First-principles data

We ran r²SCAN on Ba<sub>6</sub>MgCu<sub>2</sub> in Immm and found that its NN Cu–Cu separation is 2.46 Å, its Ba–Cu nearest-neighbor distance is 3.33 Å and its Ba–Mg nearest-neighbor distance is 3.63 Å.
When SC16 gallium arsenide in Pa-3 is calculated with r²SCAN, the solar absorptance of an opaque sample is 57 %, the visible transmittance T<sub>vis</sub> at a film thickness of 10 nm is 25 % and the ⟨ε<sub>2</sub>^inter⟩ (800–2500 nm) is 3.1.
When V<sub>8</sub>Au in I4/mmm is calculated with r²SCAN, the bulk modulus B is 198 GPa.
When Fe2Ti3V(PO4)6 in P1 is calculated with HSE06, the max abs(m) in Fe atomic spheres is 3.56 μB, the max abs(m) in V atomic spheres is 1.52 μB and the max abs(m) in Ti atomic spheres is 0.68 μB.